trigonal TaSiC2 (P3m1) by DFT-PBEsol => formation energy 0.01 eV/atom